First-principles data

| crystal | case | method | remark | result |
|---|---|---|---|---|
| gas-phase reaction Al(CH3CH(CH2)CH3)2Cp → Al(CH3CH(CH2)CH3)(CH3CHCH2)Cp + CH3 | - | ωB97M(2)//PBE0-D3(BJ) | not checked against measurements | molar reaction enthalpy at 298 K 342.6 kJ mol⁻¹ |
| the gas-phase reaction Rh(Me-amd)(CO)2 + H2 → RhH(CO)2 + HMe-amd | Me-amd: N,N'-dimethylacetamidinato | ωB97M-V//PBE0-D3(BJ) | not checked against measurements | enthalpy change of the reaction at 298 K 114.4 kJ mol⁻¹; reaction Gibbs free energy at 298 K and 1 bar 94 kJ mol⁻¹; reaction Gibbs free energy at 500 K and 1 bar 77 kJ mol⁻¹; reaction Gibbs free energy at 700 K and 1 bar 62 kJ mol⁻¹ |
| gas-phase reaction SiH3(NEt2) + HF → SiH3F + HNEt2 | - | ωB97M-V//PBE0-D3(BJ) | not checked against measurements | enthalpy change of the reaction at 298 K -83.2 kJ mol⁻¹; reaction Gibbs free energy at 298 K and 1 bar -86 kJ mol⁻¹; reaction Gibbs free energy at 500 K and 1 bar -89 kJ mol⁻¹; reaction Gibbs free energy at 700 K and 1 bar -91 kJ mol⁻¹ |
| gas-phase reaction Sn(OtBu)4 + H2S → Sn(OtBu)3(SH) + tBuOH | - | PBE0-D3(BJ) | not checked against measurements | enthalpy change of the reaction at 298 K -32.5 kJ mol⁻¹; reaction entropy at 298 K and 1 bar 49 J/(mol K) |
| gas-phase reaction CH3C(O)OH + Si(OCH3)(OSiH3)3 → Si(OH)(OSiH3)3 + CH3OC(CH3)O | second reactant: a molecular model of a methoxy group; surface modeled: silica | PBE0-D3(BJ)//ωB97X-D3(BJ) | not checked against measurements | ΔH of reaction at 298 K -9.8 kJ mol⁻¹ |
| gas-phase reaction SnCl2 + H2O → SnCl(OH) + HCl | - | r²SCAN-D4//PBE0-D3(BJ) | not checked against measurements | enthalpy change of the reaction at 298 K 50.9 kJ mol⁻¹ |
| gas-phase reaction Al(C2H5)3 → Al(C2H5) + CH3CH2CH2CH3 | - | r²SCAN-D4//PBE0-D3(BJ) | not checked against measurements | molar reaction enthalpy at 298 K 138.6 kJ mol⁻¹ |
| vapor-phase ligand metathesis of MoO$_2$Br$_2$ with AlH(CH$_3$)$_2$ giving MoH(O)$_2$Br and Al(CH$_3$)$_2$Br | - | PBE0-D3(BJ)//ωB97X-D3(BJ) | not checked against measurements | ΔH of reaction at 298 K -35.1 kJ mol⁻¹ |
| the gas-phase reaction Al(C2H5)2I → Al(C2H5) + CH3CH2I | - | CCSD(T)//PBE0-D3(BJ) | not checked against measurements | molar reaction enthalpy at 298 K 294.5 kJ mol⁻¹ |
| gas-phase reaction Al(CH3CH(CH2)CH3)2(dmap) → Al(dmap) + CH3CH(CH3)CH2CH2CH(CH3)CH3 | dmap: 1-dimethylamino-2-propoxide | RPBE//PBE0-D3(BJ) | not checked against measurements | molar reaction enthalpy at 298 K 85.1 kJ mol⁻¹ |
| gas-phase reaction Mg(OMe)2 + H2O → Mg(OH)(OMe) + MeOH | - | PBE0-D3(BJ) | not checked against measurements | enthalpy change of the reaction at 298 K 0.9 kJ mol⁻¹; reaction entropy at 298 K and 1 bar 38 J/(mol K) |
| the gas-phase reaction PH2F → PH + HF | - | PBE0-D3(BJ) | not checked against measurements | enthalpy change of the reaction at 298 K 212.9 kJ mol⁻¹; reaction entropy at 298 K and 1 bar 126 J/(mol K) |
| the gas-phase reaction WO2F → WO2 + F | - | r²SCAN-D4//PBE0-D3(BJ) | - | molar reaction enthalpy at 298 K 613.0 kJ mol⁻¹ |
| gas-phase reaction AsH2(SMe) → AsH + MeSH | - | PBE0-D3(BJ) | not checked against measurements | enthalpy change of the reaction at 298 K 176.3 kJ mol⁻¹; reaction entropy at 298 K and 1 bar 148 J/(mol K) |
| the gas-phase reaction Al(N(CH3)2)(C2H5)2 → AlH(C2H5)2 + CH3NCH2 | - | RPBE//PBE0-D3(BJ) | not checked against measurements | molar reaction enthalpy at 298 K 142.8 kJ mol⁻¹ |
| vapor-phase ligand metathesis of MoI$_4$ with Al(CH$_3$)$_2$Cl giving MoClI$_3$ and Al(CH$_3$)$_2$I | - | PBE0-D3(BJ)//ωB97X-D3(BJ) | not checked against measurements | ΔH of reaction at 298 K 20.4 kJ mol⁻¹ |
| gas-phase reaction Hf(tBu)(NMe2)3 → HfH(NMe2)3 + Me2C=CH2 | - | PBE0-D3(BJ) | not checked against measurements | enthalpy change of the reaction at 298 K 96.2 kJ mol⁻¹; reaction entropy at 298 K and 1 bar 180 J/(mol K) |
| the gas-phase reaction Al(C2H5)2(EtCp) → Al(cyclo[C(CH2CH2)CHCHCHCH])(C2H5) + C2H6 | - | rev-vdW-DF2//PBE0-D3(BJ) | not checked against measurements | molar reaction enthalpy at 298 K 46.5 kJ mol⁻¹ |
| gas-phase reaction Zr(iBu)(NMe2)3 → ZrH(NMe2)3 + Me2C=CH2 | - | CCSD(T)//PBE0-D3(BJ) | not checked against measurements | enthalpy change of the reaction at 298 K 100.0 kJ mol⁻¹ |
| gas-phase reaction TiHF3 → TiF2 + HF | - | PBE0-D3(BJ) | not checked against measurements | enthalpy change of the reaction at 298 K 276.0 kJ mol⁻¹; reaction entropy at 298 K and 1 bar 154 J/(mol K) |
| gas-phase reaction MoCpEt(CO)3 + NH3 → MoCp(NH2)(CO)3 + C2H6 | - | r²SCAN-D4//PBE0-D3(BJ) | not checked against measurements | enthalpy change of the reaction at 298 K -9.9 kJ mol⁻¹ |
| gas-phase reaction InMe2(OiPr) → InHMe2 + Me2CO | - | PBE0-D3(BJ) | not checked against measurements | enthalpy change of the reaction at 298 K 93.9 kJ mol⁻¹; reaction entropy at 298 K and 1 bar 170 J/(mol K) |
| vapor-phase conversion of Ru(CO)$_4$ into RuH(CH$_3$O)(CO)$_4$ via CH$_3$OH oxidative addition | - | ωB97M-V//ωB97X-D3(BJ) | this method missed its lab check on transition metals' reaction enthalpies | ΔH of reaction at 298 K -48.0 kJ mol⁻¹; ΔG$_r$ at 1 bar and 100 °C 15.2 kJ mol⁻¹; ΔG$_r$ at 1 bar and 200 °C 32.6 kJ mol⁻¹; ΔG$_r$ at 1 bar and 300 °C 49.9 kJ mol⁻¹; ΔG$_r$ at 1 bar and 400 °C 67.1 kJ mol⁻¹ |
| gas-phase protolysis Ru(EtCp)(dmpd) + N2H4 → Ru(NH2NH)(dmpd) + EtCpH | EtCpH: 1-ethylcyclopentadiene, dmpd: 2,4-dimethylpentadienyl | r²SCAN-D4//ωB97X-D3(BJ) | the same calculation in ωB97M-V missed its lab check on transition metals' reaction enthalpies | ΔH of reaction at 298 K 170.6 kJ mol⁻¹ |